DFT-HSE06 run on CuCrTiS4 in Cm finished: computed least direct gap = 0.60 eV